C on O's site with added H near the interface of amorphous Al2O3 on bixbyite In2O3(001), 0.4 Å into the amorphous Al2O3 from interface 1 by hybrid DFT (HSE06) (remark: one site in one model; the defect moves or rebonds away from this site; the passivant doesn't stay bonded at the defect; a nearby site is lower; a lower state of another sort isn't counted; includes a wider rearrangement of the stack; an unsure charge correction; its depth differs with its charge; not checked against measurements) → binding energy (positive if bound) relative to interstitial H 7.3 Å into the bixbyite In2O3 (Fermi level at the VBM of bixbyite In2O3) 0.27 eV, binding energy (positive if bound) relative to interstitial H 7.3 Å into the bixbyite In2O3 (Fermi level at mid-gap of bixbyite In2O3) 0.27 eV